DFT results

r2SCAN meta-GGA gives Hg substituting for In in corundum-type In2O3 (space group R-3c, rhombohedral) (1 in every 12 substituted) a lattice parameter along the a axis of 5.542 angstrom, a unit cell dimension c of 14.64 angstrom, an avg. dopant–NN distance (6 neighbors) of 2.319 angstrom and a relative change in volume per atom of 1.199 %.
GGA-PBEsol gives Pb3ZrTi2O9 (space group Pm, monoclinic) a lattice parameter along the a axis of 5.789 angstrom, a lattice constant b of 3.961 angstrom and a unit cell dimension c of 8.931 angstrom.
rev-vdW-DF2 gives NbMoSe4 (space group P-6m2, hexagonal) a lattice parameter along the a axis of 3.376 angstrom and a unit cell dimension c of 12.91 angstrom.
GGA-PBE predicts that Ca6PBiCl6 (space group P4/mmm, tetragonal) has a lattice parameter along the a axis of 5.889 angstrom and a unit cell dimension c of 11.73 angstrom.
GGA-PBE predicts that TiCo2Hg (space group Fm-3m, cubic) has a lattice parameter along the a axis of 6.060 angstrom, a ρ_calc of 10.93 g/cc, a ⟨dNN⟩ of 2.624 angstrom and a minimum distance between any two atoms of 2.624 angstrom.
GGA-PBEsol predicts that Fe substituting for Mo in WMoSi4 (space group C2/m, monoclinic) (25% Fe-doped) has a lattice parameter along the a axis of 8.398 angstrom, a lattice constant b of 3.188 angstrom, a unit cell dimension c of 6.364 angstrom, an avg. dopant–NN distance (10 neighbors) of 2.560 angstrom and a relative change in volume per atom of -1.286 %.
GGA-PBE gives Sc4O3Se2S (space group C2, monoclinic) a lattice parameter along the a axis of 10.20 angstrom, a lattice constant b of 5.978 angstrom and a unit cell dimension c of 6.475 angstrom.
DFT-LDA gives LaYO3 (space group P2_1/m, monoclinic) a lattice parameter along the a axis of 5.778 angstrom, a lattice constant b of 3.735 angstrom and a unit cell dimension c of 6.575 angstrom.
GGA-PBE predicts that Sn substituting for Zr in HfZrCN (space group R3m, rhombohedral) (1 in every 7 substituted) has a lattice parameter along the a axis of 3.279 angstrom, a unit cell dimension c of 16.09 angstrom, an avg. dopant–NN distance (6 neighbors) of 2.353 angstrom and a relative change in volume per atom of 0.658 %.
GGA-PBE predicts that N substituting for O in Ba2LaSbO6 (space group R-3, rhombohedral) (1 in every 24 substituted) has a lattice parameter along the a axis of 6.198 angstrom, a unit cell dimension c of 14.98 angstrom, a mean dopant–nearest-neighbour distance of 2.060 angstrom and a relative change in volume per atom of 0.517 %.
GGA-PBE predicts that Ga3Al2As4Sb (space group Cm) has a lattice parameter along the a axis of 7.149 angstrom, a lattice constant b of 4.127 angstrom and a unit cell dimension c of 17.04 angstrom.
GGA-PBEsol predicts that TiRhCoAl (space group P4mm, tetragonal) has a lattice parameter along the a axis of 2.998 angstrom and a unit cell dimension c of 5.760 angstrom.
GGA-PBE gives Mo2CoAl (space group F-43m, cubic) a lattice parameter along the a axis of 6.092 angstrom.
GGA-PBE predicts that Cl substituting for S in ZrSiS (space group P4/nmm) (1 in 8) has a lattice parameter along the a axis of 3.556 angstrom, a unit cell dimension c of 8.177 angstrom, an avg. dopant–NN distance (5 neighbors) of 2.772 angstrom and a relative change in volume per atom of 0.508 %.
GGA-PBEsol gives a sheet of WMo2S6 a lattice parameter along the a axis of 5.443 angstrom and a separation of the outermost nuclei along the surface normal of 3.124 angstrom.
DFT-LDA predicts that Y2ScAlN4 (space group R-3m) has a lattice parameter along the a axis of 3.225 angstrom and a unit cell dimension c of 31.23 angstrom.